* A-type La2O3, Vac_La, charge -2, spin 1/2, about Cs symmetry, nucleus: La with 7 O at 2.29 to 2.93 Å, 4.86 Å from the atom with the most spin: PBEsol on HSE06 geometries (remark: this charge is never the stable one; the state is in doubt; the isotropic part lacks core polarization) isotropic ¹³⁹La hyperfine coupling a 19.4 MHz, axial ¹³⁹La hyperfine coupling b (A∥ = a + 2b) 21.7 MHz